Calculated properties

Crystal  Case  Theory  Si–N–Mg bond angle [°]
low quartz (SiO₂)  Mg_Si–N_O pair, charge -1, C1 symmetry, atom: the defect's N, with 1 Si and 1 Mg as neighbours  DFT-r2SCAN  140